First-principles data

a-InGaZnO₄ (low density, 5.24 g/cc), Ga atom (bonded to 4 O at 1.79 to 1.86 Å), defect-free quenched configuration #3 by HSE06 on r2SCAN geometries (remark: such values missed their lab check; a learned potential made the glass) -> ⁷¹Ga quadrupolar coupling constant C_Q -16.7 MHz
amorphous oxide of Ga and Zn in the atomic ratio 1:1, Ga atom (bonded to 5 O at 1.91 to 2.01 Å), defect-free quenched configuration #2 by HSE06 on r2SCAN geometries (remark: such values missed their lab check; a learned potential made the glass) -> ⁷¹Ga quadrupolar coupling constant C_Q -21.3 MHz
amorphous oxide of In and Ga in the atomic ratio 1:5, Ga atom (bonded to 4 O; 2.94 Å from the defect) at interstitial H (charge +1; as a hydroxyl; nearest metals Ga at 2.4 Å, Ga at 2.5 Å, In at 2.5 Å, Ga at 2.8 Å and Ga at 2.9 Å) by DFT (r2SCAN) (remark: such values missed their lab check; a learned potential made the glass) -> ⁷¹Ga quadrupolar coupling constant C_Q 19.9 MHz, quadrupole asymmetry parameter η 0.07
amorphous 1:2:1 indium-gallium-zinc oxide, Ga atom (bonded to 5 O; 3.74 Å from the defect) at an O vacancy holding one H (charge +1; as H on metal; the missing O was bonded to 1 In, 2 Ga and 1 Zn; nearest metals Ga at 1.8 Å, In at 2.0 Å, Ga at 2.5 Å, Zn at 2.6 Å and Ga at 3.7 Å) by DFT (r2SCAN) (remark: such values missed their lab check; a learned potential made the glass) -> ⁷¹Ga quadrupolar coupling constant C_Q -13.5 MHz, quadrupole asymmetry parameter η 0.69
amorphous 2:3:1 indium-gallium-zinc oxide, Ga atom (bonded to 5 O at 1.84 to 2.10 Å), defect-free quenched configuration #2 by HSE06 on r2SCAN geometries (remark: such values missed their lab check; a learned potential made the glass) -> ⁷¹Ga quadrupolar coupling constant C_Q -23.7 MHz
amorphous oxide of In and Ga in the atomic ratio 1:2, Ga atom (bonded to 4 O; 2.23 Å from the defect) at an O vacancy (charge +2; the missing O was bonded to 1 In and 2 Ga; nearest metals Ga at 2.1 Å, In at 2.1 Å, Ga at 2.2 Å, Ga at 2.6 Å and Ga at 3.4 Å) by LAK on r2SCAN geometries (remark: such values missed their lab check; a learned potential made the glass; includes a lasting rearrangement of the glass) -> ⁷¹Ga quadrupolar coupling constant C_Q 26.6 MHz
amorphous In-Ga-Zn oxide (In:Ga:Zn = 1:3:2), Ga atom (bonded to 4 O at 1.83 to 1.91 Å), defect-free, quenched sample 7 by DFT (r2SCAN) (remark: such values missed their lab check; a learned potential made the glass) -> ⁷¹Ga quadrupolar coupling constant C_Q -13.7 MHz, quadrupole asymmetry parameter η 0.88
amorphous In-Ga-Zn oxide (In:Ga:Zn = 3:1:2), Ga atom (bonded to 4 O; 3.00 Å from the defect) at interstitial H (charge +1; as a hydroxyl; nearest metals In at 2.6 Å, In at 2.7 Å, In at 2.7 Å, Zn at 2.9 Å and Ga at 3.0 Å) by DFT (r2SCAN) (remark: such values missed their lab check; a learned potential made the glass; the structure isn't a minimum in HSE06) -> ⁷¹Ga quadrupolar coupling constant C_Q -12.2 MHz, quadrupole asymmetry parameter η 0.67